Calculated properties

intermetallic Ba2MgPd4Ga3 (space group P-4m2, no. 115) by DFT (r2SCAN) -> color coordinate L* 83, CIELAB a* -4, b* (CIELAB color) 16, chroma C* 16
intermetallic LaIr2Zn5 (space group Immm, no. 71) by DFT (r2SCAN) -> elastic constant C11 123 GPa, elastic constant C12 56.7 GPa, elastic constant C13 49.9 GPa, elastic constant C22 139 GPa, elastic constant C23 42.4 GPa, elastic constant C33 127 GPa
CaBiMgO4 (calcium bismuth magnesium oxide) (space group Imma, no. 74) by DFT (r2SCAN) -> magnitude of the Bi quadrupole coupling constant 270 MHz, highest Bi NQR frequency 43.3 MHz, principal EFG component V_zz at the Mg site -0.72 ×10²¹ V/m², asymmetry parameter of the electric field gradient at Mg 0.22, magnitude of the Mg quadrupole coupling constant 3.47 MHz, highest Mg NQR frequency 1.03 MHz
Y4N2S3 (space group C2/m, no. 12) by DFT (r2SCAN) -> effective mass of electrons 1.10 m_0
CdPuO4 (cadmium plutonium oxide) (space group Cmmm, no. 65) by DFT (r2SCAN) -> Pu spin moment magnitude (with SOC) 1.77 μ_B
SrMoN3 (strontium molybdenum nitride) (space group P1, no. 1) by DFT (r2SCAN) -> ΔE_f -0.75 eV per atom
LaCuSn2 (space group Cmcm) by DFT (r2SCAN) -> distance between the nearest copper and tin atoms 2.51 Å, distance between the nearest lanthanum and tin atoms 3.43 Å
Zr2NbCu (space group P4/mmm) by DFT (r2SCAN) -> B_0 118 GPa